Computed values

With PET-MAD-S 1.6 (machine-learned potential), we obtain for K2Cu2SeS (C2/m) a shear modulus (Hill average) of 26.49 GPa, a Young's modulus (Hill average) of 65.16 GPa, a highest zone-centre vibration of the computed cell of 297.6 cm⁻¹, an energy of mixing from KCuSe and KCuS in the P63/mmc structure of 4.087 meV/atom, a Poisson's ratio (Hill average) of 0.230 and a longitudinal speed of sound in a polycrystal of 4.448 km/s.

With PET-MAD-S 1.6 (machine-learned potential), we obtain for AlAs2Ga5P4 (P3m1, trigonal) a shear modulus (Hill average) of 45.41 GPa, a Young's modulus (Hill average) of 112.8 GPa, an elastic constant C11 of 138.3 GPa, an elastic constant C12 of 47.43 GPa, an elastic constant C13 of 26.64 GPa and an elastic constant C33 of 177.2 GPa.

With PET-OMAD-S (machine-learned potential), we obtain for Be2SnGeP4 (I-4) a shear modulus (Hill average) of 50.02 GPa, a Young's modulus (Hill average) of 124.1 GPa, an elastic constant C11 of 127.1 GPa, an elastic constant C12 of 55.78 GPa, an elastic constant C13 of 55.67 GPa and an elastic constant C33 of 128.6 GPa.

Calculations on CuInSTe (I212121, orthorhombic) with PBEsol yield a shear modulus (Hill average) of 22.13 GPa, a Young's modulus (Hill average) of 59.22 GPa, a Poisson's ratio (Hill average) of 0.338, a longitudinal speed of sound in a polycrystal of 4.008 km/s, a transverse speed of sound in a polycrystal of 1.984 km/s and an elastic Debye temperature of 226.9 K.

Calculations on CdRbSb (P63/mmc, hexagonal) with MACE-MPA-0+D3(BJ) (machine-learned potential) yield a shear modulus (Hill average) of 14.22 GPa, a Young's modulus (Hill average) of 35.83 GPa, an elastic constant C11 of 64.43 GPa, an elastic constant C12 of 30.03 GPa, an elastic constant C13 of 10.37 GPa and an elastic constant C33 of 25.89 GPa.

Calculations on SnMg3SeTe3 (Pmm2) with SevenNet-l3i5 (machine-learned potential) (remark: doubtful: the cell is unstable against strain in DFT) yield a shear modulus (Hill average) of 4.96 GPa, a Young's modulus (Hill average) of 14.11 GPa, a Poisson's ratio (Hill average) of 0.424, a longitudinal speed of sound in a polycrystal of 3.134 km/s, a transverse speed of sound in a polycrystal of 1.141 km/s and an elastic Debye temperature of 117.3 K.

With PET-OMat-S (machine-learned potential), we obtain for Ca4P2ClI (R-3m) a shear modulus (Hill average) of 20.20 GPa, a Young's modulus (Hill average) of 50.40 GPa, an elastic constant C11 of 72.68 GPa, an elastic constant C12 of 22.59 GPa, an elastic constant C13 of 15.46 GPa and an elastic constant C33 of 52.24 GPa.

Calculations on Hg6S2TeSe3 (P1) with Stillinger-Weber (force field) yield a shear modulus (Hill average) of 19.41 GPa, a Young's modulus (Hill average) of 52.07 GPa, a highest zone-centre vibration of the computed cell of 335.0 cm⁻¹, an energy of mixing from Hg3SSe2 and Hg3STe2 in the Cc structure of 3.393 meV/atom, a Poisson's ratio (Hill average) of 0.342 and a longitudinal speed of sound in a polycrystal of 3.158 km/s.